DFT results

| crystal | system | method | remark | result |
|---|---|---|---|---|
| Si40C44H60 model of a-SiC:H at 42 at% H | reaction Si-C + HBr → Si-Br + H-C of one molecule with one Si-C bond, silicon–carbon bond of 1.92 Å taken as representative, attacked silicon with 4 C neighbours, leaving carbon bonded to 2 H and 2 Si at 103°, 109° and 120° to the bond, in the product | r2SCAN+rVV10 | the glass is a bond-switching model | Si–C distance (attacked atom to leaving atom) 3.61 Å; r(Si_attacked–Br_molecule) 2.33 Å; internuclear distance r from the transferred H to the Br of the attacking molecule 2.60 Å; leaving C–transferred H separation 1.08 Å |
| reactant complex of the gas-phase ligand exchange Ir(CH2CHCHCH2)Cp + AlCl3 → Ir(CH2CHCHCH2)Cl + AlCpCl2 | calculated as a singlet | ωB97X-D3(BJ) | - | Al-C bond distance (bond that forms during the reaction) 2.91 Å; Mayer bond order for the aluminum–carbon bond established in the course of the reaction 0.05 |